DFT results

compound & theory & remark & mean d-band energy of surface-layer Nb relative to the Fermi energy [eV] \\
\hline
W(110) covered by one pseudomorphic Nb monolayer & r2SCAN+rVV10 & the added element's arrangement is assumed & 0.77 \\